Simulation summary

Calculations on LaSnN (space group P4/nmm) with GGA-PBEsol (remark: without LO-TO splitting) yield a highest zone-center phonon of 493 cm⁻¹.
Calculations on Ge2PN3 (space group P21, #4) with optB88-vdW (remark: doubtful: it relaxed to a cell whose proportions differ from the given one's by over 8%) yield a formation energy of 0.15 eV per atom.
With PET-MAD-S 1.6 (machine-learned potential), we obtain for Mg2In2O5 (space group R3m) (+1.5% uniaxial strain along [0001]) an energy relative to the unstrained cell of 1.575 meV/atom and a uniaxial stress, positive in tension of 2.627 GPa.
With rev-vdW-DF2, we obtain for GaBNAs (space group P-6m2, #187) (-2% (0001) biaxial strain) (remark: without LO-TO splitting) a highest zone-center phonon of 978 cm⁻¹.
With optPBE-vdW, we obtain for Li2PtCa (space group P4/mmm, #123) (in the CaPtAu2 lattice) a lowest optical phonon at the zone centre (negative if imaginary) of -66.18 cm⁻¹.
With HSE, we obtain for CaMg3La2 (space group P4/mmm) a calculated band gap of 0.00 eV.
With LDA, we obtain for antiperovskite GaCr3N (space group Pm-3m, #221) a density of states within about 0.2 eV of the Fermi level of 0.974 states/eV per atom.
With GGA-PBEsol, we obtain for Sr4Se2BrCl3 (space group Cm, #8) (in the Sr4Te2BrCl3 lattice) (remark: without LO-TO splitting) a highest zone-center phonon of 173 cm⁻¹.
Calculations on Zn2Co2Si (space group P-3m1, #164) (in the Co2Al2Si lattice) with r²SCAN yield a mean distance to the nearest neighbour of 2.355 Å and a mean distance from the Zn site to its 11 nearest neighbours of 2.627 Å.
Calculations on PtLiCsF6 (space group P312, #149) with SevenNet-0 (machine-learned potential) (remark: without LO-TO splitting) yield a highest zone-center phonon of 560 cm⁻¹.
With GGA-PBEsol, we obtain for ZrSc2Te4 (space group Cmmm, #65) a volume of 26.7 Å³ per atom.
With HSE06+D3(BJ), we obtain for Ti2Hf2SSe7 (space group P3m1, #156) a volume of 21.7 Å³ per atom.
Calculations on InAs (space group P4/nmm, #129) with rVV10 yield a mean Fermi velocity of 4.462 10⁵ m/s.
With MACE-MPA-0 (machine-learned potential), we obtain for NbTaSrBa3S9 (space group P3m1, #156) a volume of 27.8 Å³ per atom.
With rev-vdW-DF2, we obtain for Sn8RhRu3 (space group P422, #89) (-1% (100) biaxial strain) a density of states within about 0.4 eV of the Fermi level of 0.561 states/eV per atom.
Calculations on Al2In3NSb4 (space group R3m, #160) with r²SCAN yield a density of 5.221 g/cm³, a mean distance to the nearest neighbour of 2.516 Å, a lattice constant a of 4.324 Å, a lattice constant c of 53.01 Å and a mean distance from the N site to its 4 nearest neighbours of 2.368 Å.